{"compound": "amorphous Al2O3 with 7.2 OH per nm²", "system": "MoCl5 adsorbed on a full inhibitor layer of iodoethane (bound by EtI + H* → C2H5* + HI; 4.5 per nm²), 1.11 nm² cell, gas at 10 Pa", "method": "transition-state theory on rev-vdW-DF2//r2SCAN+rVV10", "remark": "not checked against measurements; one patch of a glass that a learned potential made; the slab has a lower form; with estimated vibrations", "log10(equilibrium coverage) of the molecularly adsorbed species at 400 °C, as a fraction of sites and with reactions neglected": -7.9}
{"compound": "a-SiO2 with a surface OH coverage of 4.1 per nm²", "system": "tris(acetylacetonato)iridium adsorbed on a full inhibitor layer of (dimethylamino)trimethylsilane (bound by SiMe3(NMe2) + H* → SiC3H9* + C2H7N; 2.8 per nm²), less one molecule per cell,, A = 1.45 nm², P = 10 Pa", "method": "transition-state theory on optB88-vdW//r2SCAN+rVV10", "remark": "not checked against measurements; one patch of a glass that a learned potential made; the slab has a lower form; with estimated vibrations", "log10(equilibrium coverage) of the molecularly adsorbed species at 250 °C, as a fraction of sites and with reactions neglected": -5.0}
{"compound": "clean (100) surface of TiN", "system": "bis(ethylcyclopentadienyl)ruthenium adsorbed on a full inhibitor layer of trimethoxy(phenyl)silane (bound by SiPh(OMe)3 → SiC8H11O2* + CH3O*; 1.1 per nm²), less one molecule per cell,, A = 1.78 nm², P = 10 Pa", "method": "transition-state theory on r2SCAN+rVV10", "remark": "not checked against measurements; with estimated vibrations", "log10(equilibrium coverage) of the molecularly adsorbed species at 250 °C, as a fraction of sites and with reactions neglected": -3.0}
{"compound": "a-HfO2 with a surface OH coverage of 6.7 per nm²", "system": "AsH3 adsorbed, A = 1.19 nm², P = 10 Pa", "method": "transition-state theory on ωB97M-V//r2SCAN+rVV10", "remark": "not checked against measurements; one patch of a glass that a learned potential made", "log10(equilibrium coverage) of the molecularly adsorbed species at 250 °C, as a fraction of sites and with reactions neglected": -5.8}
{"compound": "bare copper(111)", "system": "tetrakis(ethylmethylamido)hafnium adsorbed on a full inhibitor layer of ethanol (bound by EtOH → C2H5O* + ½ H2; 4.7 per nm²), less one molecule per cell,, A = 1.48 nm², P = 10 Pa", "method": "transition-state theory on optB88-vdW//r2SCAN+rVV10", "remark": "not checked against measurements; with estimated vibrations", "log10(equilibrium coverage) of the molecularly adsorbed species at 250 °C, as a fraction of sites and with reactions neglected": -5.6}
{"compound": "bare tungsten(110)", "system": "MoCl5 adsorbed on a full inhibitor layer of acetylacetone (enol) (bound by Hacac → C5H7O2* + ½ H2; 2.7 per nm²), A = 1.48 nm², P = 10 Pa", "method": "transition-state theory on optB88-vdW//r2SCAN+rVV10", "remark": "not checked against measurements; the inhibitors move aside, over an unknown barrier; with estimated vibrations", "log10(equilibrium coverage) of the molecularly adsorbed species at 400 °C, as a fraction of sites and with reactions neglected": -7.1}
{"compound": "bare ruthenium(0001)", "system": "tricarbonyl(trimethylenemethane)ruthenium adsorbed on a full inhibitor layer of pentanenitrile (bound by BuCN → C5H8N* + ½ H2; 2.5 per nm²), less one molecule per cell,, A = 1.57 nm², P = 10 Pa", "method": "transition-state theory on optB88-vdW//r2SCAN+rVV10", "remark": "not checked against measurements; with estimated vibrations", "log10(equilibrium coverage) of the molecularly adsorbed species at 250 °C, as a fraction of sites and with reactions neglected": 0.0}
{"compound": "amorphous Si3N4 film surface with NH2 and NH site densities of 4.3 and 4.3 nm⁻², respectively", "system": "tetrakis(dimethylamido)zirconium adsorbed, A = 1.16 nm², P = 10 Pa", "method": "transition-state theory on HSE06-D3(BJ)//r2SCAN+rVV10", "remark": "not checked against measurements; one patch of a glass that a learned potential made; the slab has a lower form", "log10(equilibrium coverage) of the molecularly adsorbed species at 250 °C, as a fraction of sites and with reactions neglected": -5.0}